Computed values

We ran DFT-HSE06 on a Ga vacancy in GaP (gallium phosphide) (charge -2, spin 1/2, about C3v symmetry, nucleus: P with 3 Ga at 2.32 to 2.34 Å, 3.64 Å from the atom with the most spin, mean of 3 alike) (remark: the isotropic part lacks core polarization) and found that its A_iso(³¹P) is 67.5 MHz and its axial hyperfine parameter b of phosphorus-31 (with A∥ = a + 2b) is 10.4 MHz.